Simulation summary

monoclinic ZrO2 in P21/c, C on O's site next to Cl on O's site, charge -2, spin 1/2, on the O site with 4 Zr at a mean 2.21 Å and the O site with 3 Zr at a mean 2.09 Å, about C1 symmetry, nucleus: Zr with 7 O at 2.06 to 2.29 Å, 5.55 Å from the atom with the most spin
functional: HSE06 hybrid DFT
remark: hardly checked against measurements for such a metal; much of the isotropic part may be the PAW potential's error; the isotropic part is numerically unsure by about 3 MHz; the orbital term is left out, and may be large; the isotropic part lacks core polarization
isotropic component of the ⁹¹Zr hyperfine tensor: -5.29 MHz